First-principles data

NaFe(SO4)F (space group C2/c); HSE06; calculated least direct gap: 4.45 eV
Cs2ZnGe2O6 (space group C2221); r²SCAN; calculated least direct gap: 3.74 eV
Ra2AgBr6 (space group P21/c); r²SCAN+rVV10; calculated least direct gap: 0.64 eV; calculated band gap with spin-orbit coupling: 0.35 eV
Sr2AgCuSe2F2 (space group P-4m2); r²SCAN; calculated least direct gap: 1.53 eV
La2ThS5 (space group Pnma); HSE06; calculated least direct gap: 2.26 eV; calculated band gap with spin-orbit coupling: 2.21 eV; calculated least direct gap with spin-orbit coupling: 2.21 eV
CsKCaBr4 (space group I4mm); r²SCAN+rVV10; calculated least direct gap: 4.93 eV
CsMoBr6 (space group C2/c); r²SCAN+U+rVV10; calculated least direct gap: 0.35 eV
KPuVCl6 (space group P-31c); r²SCAN+U; calculated least direct gap: 1.52 eV; calculated band gap with spin-orbit coupling: 1.70 eV
ZnCrF5 (space group P21/c); HSE06; calculated least direct gap: 4.92 eV
MgGa2H2F6 (space group P-3m1); HSE06; calculated least direct gap: 7.80 eV; calculated band gap with spin-orbit coupling: 7.64 eV
MgTiRhGa (space group F-43m); HSE06; calculated least direct gap: 1.82 eV; calculated band gap with spin-orbit coupling: 1.12 eV
Cs2TbDyS4 (space group P-3m1); HSE06 (remark: 4f levels left out); calculated least direct gap: 3.71 eV
MgGa2SnO6 (space group R3); HSE06; calculated least direct gap: 4.48 eV; calculated band gap with spin-orbit coupling: 4.30 eV; calculated least direct gap with spin-orbit coupling: 4.48 eV
C10H18AgN3O6 (space group P-1); r²SCAN+rVV10; calculated least direct gap: 1.04 eV
LiAcPH (space group P4/nmm); HSE06; calculated least direct gap: 1.30 eV; calculated band gap with spin-orbit coupling: 1.23 eV; calculated least direct gap with spin-orbit coupling: 1.26 eV
C21H16NOP (space group P-1); HSE06; calculated least direct gap: 3.40 eV; calculated band gap with spin-orbit coupling: 3.37 eV